According to DFT (r2SCAN), ZnMgO2(11-20) (P-6m2) (7.0 Å thick film) has an E_surf of 1.26 J m⁻².

At the SevenNet-l3i5 (machine-learned potential) level, MnP-type WP(001) (9.4 Å thick film) shows an E_surf of 1.72 J m⁻².

According to r2SCAN+rVV10, PdTeSe(11-20) (P3m1) (7.9 Å thick film) (remark: doubtful: it includes the strain energy of another functional's geometry) has an E_surf of 0.88 J m⁻².

At the MACE-MPA-0 (machine-learned potential) level, the (010) surface of VTaO4 (Cmmm) (10.0 Å film) shows an E_surf of 0.51 J m⁻².

At the PET-MAD-S 1.6 (machine-learned potential) level, MgLi2(100) (Cmcm) (7.3 Å thick film) shows an E_surf of 0.59 J m⁻².

According to DFT (PBE), 6H-ZnS(10-10) (7.8 Å thick film) has an E_surf of 0.72 J m⁻².

At the DFT (r2SCAN) level, In4CuAg(100) (I422) (10.2 Å thick film) shows an E_surf of 0.59 J m⁻².

According to DFT (PBE), VRu3Zr3Si2(10-10) (P-62m) (22.9 Å thick film) has an E_surf of 2.54 J m⁻².

At the DFT (PBEsol) level, BiIn(10-10) (P6_3/mmc) (3.6 Å thick film) shows an E_surf of 0.39 J m⁻².

At the WC level, cubic InN(110) (10.7 Å thick film) (remark: doubtful: it includes the strain energy of another functional's geometry) shows an E_surf of 1.40 J m⁻².

At the DFT (r2SCAN) level, RuCo3(0001) (P6_3/mmc) (4.0 Å thick film) (remark: doubtful: it includes the strain energy of another functional's geometry) shows an E_surf of 2.15 J m⁻².

At the PET-OMat-S+D3(BJ) (machine-learned potential) level, ZnCd2S2Se(100) (Imm2) (8.1 Å thick film) shows an E_surf of 0.54 J m⁻².

According to PET-OMat-S (machine-learned potential), the (010) surface of HfTi2N3 (C2/c) (4.6 Å film) has an E_surf of 2.63 J m⁻².

According to MACE-MPA-0 (machine-learned potential), Heusler InMnNi2(110) (4.3 Å thick film) has an E_surf of 1.18 J m⁻².

According to PET-MAD-S 1.6 (machine-learned potential), corundum-type In2O3(10-11) (4.6 Å thick film) has an E_surf of 1.35 J m⁻².

At the PBE+D3 level, the (010) surface of chalcostibite CuSbS2 (Pnma) (9.6 Å film) (remark: doubtful: it includes the strain energy of another functional's geometry) shows an E_surf of 0.50 J m⁻².

According to vdW-DF2, NiPdCo(11-20) (P3m1) (5.2 Å thick film) (remark: doubtful: it includes the strain energy of another functional's geometry) has an E_surf of 1.39 J m⁻².

At the RPBE level, PdPtGeSi(001) (P2_1/m) (18.2 Å thick film) (remark: doubtful: it includes the strain energy of another functional's geometry) shows an E_surf of 0.82 J m⁻².

According to DFT (PBEsol), NiRuMo(001) (C2/m) (12.0 Å thick film) has an E_surf of 3.26 J m⁻².

At the vdW-DF-cx level, the (11-20) surface of CdS (P63/mmc) (11.5 Å film) (remark: doubtful: it includes the strain energy of another functional's geometry) shows an E_surf of 0.71 J m⁻².

At the CHGNet 0.3.0 (machine-learned potential) level, ilmenite SnMgO3(11-20) (10.7 Å thick film) shows an E_surf of 1.17 J m⁻².

According to PET-OMat-S (machine-learned potential), BaAsBr(010) (Cc) (9.8 Å thick film) (remark: doubtful: the cells may differ in a second way, such as a distortion that only some of them made, so their differences needn't come from the stated change) has an E_surf of -0.24 J m⁻².

According to DFT (r2SCAN), RuVN(100) (I-4m2) (4.0 Å thick film) (remark: doubtful: it includes the strain energy of another functional's geometry) has an E_surf of 1.75 J m⁻².

At the DFT (r2SCAN) level, GaHf2(101) (I4/mcm) (10.4 Å thick film) (remark: doubtful: it includes the strain energy of another functional's geometry) shows an E_surf of 1.99 J m⁻².

According to vdW-DF, AlGaN2(11-20) (P3m1) (4.7 Å thick film) (remark: doubtful: it includes the strain energy of another functional's geometry) has an E_surf of 2.20 J m⁻².

At the DFT (PBE) level, Al2NiPt(100) (Pmn2_1) (8.3 Å thick film) shows an E_surf of 1.60 J m⁻².

At the MACE-MPA-0 (machine-learned potential) level, the (110) surface of Pb6S5Se (P2/m) (7.4 Å film) shows an E_surf of 0.29 J m⁻².

At the r2SCAN+D3(BJ) level, Sb2InP3(11-20) (P-6m2) (6.9 Å thick film) (remark: doubtful: it includes the strain energy of another functional's geometry) shows an E_surf of 0.34 J m⁻².

According to PBE+D3(BJ), Ag3KSe2(110) (C2/m) (12.7 Å thick film) (remark: doubtful: it includes the strain energy of another functional's geometry) has an E_surf of 0.56 J m⁻².

According to PET-MAD-S 1.6 (machine-learned potential), the (110) surface of chalcopyrite MgSiN2 (I-42d) (8.2 Å film) has an E_surf of 2.20 J m⁻².

According to DFT (PBE), TiHf2C3(001) (Immm) (4.8 Å thick film) (remark: doubtful: it includes the strain energy of another functional's geometry) has an E_surf of 3.71 J m⁻².

According to DFT (PBEsol), SnTiSr2O6(100) (I4/m) (5.6 Å thick film) has an E_surf of 0.97 J m⁻².